Computed values

When ZnGaAlAs2Se (P3m1) (bands: hse06, direction: fastest, kelvin: 300, field: 100, length: 50) is calculated with ensemble Monte Carlo (on r²SCAN's valleys corrected by HSE06), the peak electron drift velocity is 2.05 10⁷ cm/s, the field E at which electron vd reaches 90% of v_max is 10 kV/cm, the field strength at which the electron drift velocity vd peaks is 15 kV/cm, the relative decrease in electron velocity between the peak-velocity field and twice that field is 28 %, the electron drift velocity at 100 kV/cm is 0.93 10⁷ cm/s and the average carrier energy for electrons under a 100 kV/cm applied field is 0.751 eV.